Calculated properties

Compound, System, Method, Remark, Result
"hydroxylated monoclinic ZrO2(-111), with 4.5 bridging OH per nm²", "Ti atom (bonded to 4 Cl, and to 2 O of the surface) of intact adsorbed TiCl4, coverage 0.75 per nm²", r2SCAN on r2SCAN+rVV10 geometries, "a bond of the surface opens; less sure, as electrons probably drifted into a level that the hole pulls down", "final-state partial charge on Ti from Bader analysis, including the charge of the core hole 1.89 e; ΔN_Bader of the adsorbate (core-hole state minus ground state, overestimates charge transfer) 0.54"
"o-phase Hf0.5Zr0.5O2 MIM stack (TiN(111) electrodes, O excess of 5.6 atoms nm⁻²)", "Ti atom (bonded to 3 N at 1.98 to 2.11 Å, 2 O at 2.15 to 2.17 Å and 1 Cl at 2.35 Å; bonded to the added Cl; in the electrode's outer plane that the polarization points towards) at Cl on O's site (1.5 Å into the orthorhombic Hf0.5Zr0.5O2 from the electrode's outer plane that the polarization points towards) in a stack", r²SCAN, one small model of the interface; the oxide has a head-to-head domain wall, Bader charge on Ti in the ground state 1.65 e